First-principles data

[HSE06] RbNaZnSe₂ (C2/c), constrained to the RbNaZnS₂ lattice: calculated band gap = 3.23 eV
[r2SCAN+D3(BJ)] Al2Se5 (C2/m), at 3 GPa: calculated band gap = 1.59 eV